Calculated properties

We ran r2SCAN+rVV10 with HSE06 band edges on Ge on Sb's site in Al2SbAs [P-4m2] (an ordered alloy, with the pure elements as reservoirs) (remark: not checked against measurements) and found that its energy of defect formation with the Fermi level at the gap centre is 0.83 eV and its energetically most favorable charge state, Fermi level halfway between VBM and CBM is -1 e.
We ran DD-r2SCAN on C on O's site in monoclinic ZrO2 [P21/c] (on the O site with 4 Zr neighbours at a mean 2.21 Å, net spin 1 μB at charge +1 and 0 μB at charge 0, in a metastable form at charge +1) (remark: one charge is never the lowest (negative U); such values missed their lab check) and found that its photon energy of vertical emission on electron capture at charge +1, if radiative is 1.52 eV and its vertical absorption energy for exciting an electron from the defect at charge 0 to the conduction band is 3.92 eV.
When Sb_Mo in a-Mo2C (averaged over sites) is calculated with PBEsol on r2SCAN geometries (remark: not checked against measurements; a learned potential made the glass), the substitution energy relative to bulk Sb and bulk Mo is 1.42 eV.
When Al/H co-substituted polar orthorhombic Hf0.5Zr0.5O2, Al at 3.12% of the cation sublattice and H at 1.56% of the anion sublattice (zero stress, single Zr16Hf15AlO63H SQS, lowest-energy unconstrained switching path found, 32 f.u. reversed) is calculated with DFT (LDA) (remark: not checked against measurements), the barrier height for polarization switching is 43.6 meV per formula unit.
When a C atom (bonded to 3 H and N; one of 2 alike) of intact adsorbed HNMe2 on amorphous SiO2 with 4.1 F per nm² (coverage 0.69 per nm²) is calculated with r2SCAN on r2SCAN+rVV10 geometries (remark: one small patch, and a learned potential made the glass; the surface is metastable, as it has a lower form), the ground-state Bader charge of C is 0.30 e, the net Bader charge of the core-ionized carbon atom, core-hole charge included is -0.79 e, the adsorbate Bader electron gain in the core-hole state (overstates charge transfer) is 0.09 and the difference between the highest and lowest initial-state C 1s shifts of like atoms is 0.15 eV.
When the gas-phase formation of SnH4 and BH2Cl from SnH3Cl and BH3 via ligand exchange is calculated with ωB97M-V//ωB97X-D3(BJ) (remark: not checked against measurements), the 298 K reaction enthalpy is -16.1 kJ mol⁻¹, the Δ_rG(100 °C, 1 bar) is -15.6 kJ mol⁻¹, the Δ_rG(200 °C, 1 bar) is -15.3 kJ mol⁻¹, the Δ_rG(300 °C, 1 bar) is -15.0 kJ mol⁻¹ and the Δ_rG(400 °C, 1 bar) is -14.6 kJ mol⁻¹.
When cyclo[C(CH3)CH2CH2CH2CH2] adsorbed on Sc/Si-terminated ScSi(010) (axes c < a < b) is calculated with RPBE//rev-vdW-DF2 (remark: the same calculation in rev-vdW-DF2 missed its lab check), the formation energy relative to CH4(g) and H2(g) is 5.70 eV.
We ran DFT-HSE06 on interstitial Ar in zinc-blende CdTe [F-43m] (remark: a lower state may be missing; this method missed its lab check) and found that its only stable charge state is 0.00 e.
We ran LAK on r2SCAN geometries on an O vacancy (charge +1; the missing O was bonded to 1 In and 2 Ga; nearest metals In at 1.4 Å, Ga at 2.0 Å, Ga at 2.4 Å, In at 3.3 Å and Zn at 3.5 Å) in amorphous 2:3:1 indium-gallium-zinc oxide (remark: not checked against measurements; a learned potential made the glass; this form is never the stable one in HSE06) and found that its overall ESR hyperfine broadening from In, Ga and H nuclei (standard deviation σ) is 133.8 mT, its RMS field spread σ_B of the whole In, Ga and H EPR hyperfine pattern about its center of gravity (largest single-nucleus contribution excluded) is 55.4 mT and its PR_spin (fraction of cell, ≈170 atoms) is 0.046.
When an O atom (bonded to 2 In and 1 Ga; 3.37 Å from the defect) at an O vacancy with one H 3.0 Å away (charge -1; as H on metal; the missing O was bonded to 2 In and 1 Zn; the metals nearest to the vacant site are In at 1.4 Å, In at 2.4 Å, Zn at 2.6 Å, Ga at 3.1 Å and In at 3.7 Å) in low-density amorphous structure of InGaZnO4 at 4.75 grams per cubic centimetre is calculated with DFT-r2SCAN (remark: not checked against measurements; a learned potential made the glass; metals trap two of the electrons, and in HSE06 such forms are almost never as stable as charge +1; without the cell's charged background, about 0.2 eV higher per unit of positive charge; with the core hole its sign may differ), the O 1s XPS binding energy shift (initial-state approximation) referenced to the mean of all O sites in the defect-free film is 0.03 eV and the initial-state O 1s core-level binding energy shift relative to the same atom in the defect-free structure is -0.48 eV.
When a ferroelectric Pca2_1 ZrO2(001) film sandwiched between Ti-terminated TiN(111) electrodes under short-circuit conditions (8 cation planes thick, rock-salt TiN strained to fit the film, abrupt single-domain model, polarization counted from cubic fluorite, with 1/2 O added and 1/2 H added for each outermost cation at its top interface, at the bottom electrode) is calculated with r2SCAN+rVV10 (remark: this method missed its lab check; a band edge is near the Fermi level in r2SCAN+rVV10, so carriers may spill into the film; includes any change in the interface's bonding), the effective screening length is 0.060 angstrom.
When Br at a vacancy trap on the Si sublattice of cubic Mo3Si [Pm-3n] (Br adjacent to 12 Mo) is calculated with DFT-r2SCAN (remark: not checked against measurements; the small cell strains the interstitial, raising its energy), the binding energy of interstitial bromine to the vacancy excluding ZPE (positive for attraction) is 8.21 eV and the binding energy E_b between the vacancy and the Br interstitial (zero-point vibrations included, positive if binding is favourable) is 8.24 eV.
When a Zn atom (bonded to 3 O and 1 H; to 4 O without the defect; 1.87 Å from the defect) at an O vacancy holding one H (charge +1; as H on metal; the missing O was bonded to 2 Ga and 1 Zn; nearest metals Ga at 1.7 Å, Zn at 2.1 Å, Ga at 2.4 Å, Zn at 3.5 Å and Zn at 3.6 Å) in amorphous In-Ga-Zn oxide (In:Ga:Zn = 1:1:2) is calculated with DFT-r2SCAN (remark: such values missed their lab check; a learned potential made the glass), the C_Q (e²qQ/h) of ⁶⁷Zn is 22.1 MHz and the η_Q is 0.29.
When gaseous SiMe2(NEtMe) (name: (ethylmethylamido)dimethylsilicon) is calculated with binary-encounter-Bethe (BEB) theory on G0W0 levels//ωB97X-D3(BJ) (remark: not checked against measurements), the Maxwell-averaged electron ionisation rate coefficient ⟨σv⟩ at T_e = 2 eV is 1e-15 m³/s, the Maxwell-averaged electron ionisation rate coefficient ⟨σv⟩ at T_e = 3 eV is 6.1e-15 m³/s, the Maxwell-averaged electron ionisation rate coefficient ⟨σv⟩ at T_e = 5 eV is 3.3e-14 m³/s and the Maxwell-averaged electron ionisation rate coefficient ⟨σv⟩ at T_e = 10 eV is 1.6e-13 m³/s.
When Fe_Ga with added H near the a-SiO2/a-InGaZnO4 interface (in the amorphous InGaZnO4, 2.6 Å away from interface 1) is calculated with DFT-HSE06 (remark: one site in one model; this method missed its lab check), the isotropic Fe-57 hyperfine coupling constant of the atom with the largest spin density, charge state 0 is -18.0 MHz.
When Y/W co-substituted rutile TiO2 (2 Y and 1 W per 16 f.u., each replacing one Ti) (configuration: lowest energy found, geometry: stress-free, space group: P1, axes: ideal rutile with a ≤ b, single domain, 0 K, fixed strain) is calculated with DFT (LDA) (remark: the same calculation in r2SCAN+rVV10 missed its lab check; the rutile cell can't hold a distortion that may lower it; the cell is polar, so this may be a frozen ferroelectric's response; undoped rutile TiO2 comes out much too soft), the average static dielectric constant is 154, the ε_a(0) is 132, the static relative permittivity along the b axis is 122 and the c-axis static κ is 209.